Computed values

We ran DFT-PBE on the (110) surface of GeNiPdSi in Pmm2 (9.3 Å film) and found that its density of states within about 0.2 eV of the Fermi level is 0.274 states/eV per atom.
We ran r2SCAN+D3(BJ) on a neutral Sn vacancy (site 1 of 2) in PbSn3O8 in Cmmm (24-atom cell, from the pure elements) (remark: doubtful: it includes the strain energy of another functional's geometry) and found that its defect formation energy is 13.28 eV.